Simulation summary

With r2SCAN+rVV10, we obtain for BeAl₂Sn₂N₄ (#156) a calculated smallest direct gap of 0.94 eV.

With DFT-r2SCAN, we obtain for Cu₂Zn₂O₃ (#7) a D_calc of 6.02 g/cc, an energy relative to competing phases of 49 meV per atom, a cohesive energy of 3.86 eV/atom and a N(EF) of 0.02 per eV per atom.

With DFT-r2SCAN, we obtain for orthorhombic LiBH₄ an energy cost of H₂ loss of 0.65 eV per molecule and a first-step weight loss due to H₂ release of 10.03 %.

With DFT-r2SCAN, we obtain for MnCo₂CuInSi (#156) a D_calc of 7.87 g/cc, an energy relative to competing phases of 51 meV per atom, a cohesive energy of 4.24 eV/atom and a N(EF) of 0.31 per eV per atom.

With the relaxation of a second structure type (r2SCAN), we obtain for NaZnAs (#129) a calculated Kohn–Sham gap change on transformation to the half-Heusler phase of -0.58 eV and a volumetric change ΔV/V on adopting the C1_b (half-Heusler) structure of 1.1 %.

Calculations on Mg-Tschermak orthopyroxene (MgAl₂SiO₆) with DFT-r2SCAN yield an E_form of -3.15 eV/atom.

Calculations on La₂₁Fe₈C₁₂Sb₇ (#225) with DFT-r2SCAN yield a shear modulus G of 40 GPa and a Young's modulus of elasticity of 100 GPa.

With r2SCAN+rVV10, we obtain for SiTeO₅ (#33) a magnetic moment of 0.00 μB per atom.

Calculations on TiGaSn (#63) with DFT-r2SCAN yield a magnetic moment of 0.00 μB per atom.

Calculations on AuGe₂BO₆ (#1) with DFT-r2SCAN yield a D_calc of 6.53 g/cc, an energy relative to competing phases of 55 meV per atom, a cohesive energy of 5.13 eV/atom and a N(EF) of 0.01 per eV per atom.

With DFT-r2SCAN, we obtain for LiCoF₄ (#14) a magnetic moment of 0.00 μB per atom.

Calculations on the Pt₃AlO₂ (011̄2) surface (#166) with DFT-r2SCAN yield a surface formation energy of 1.46 J/m2.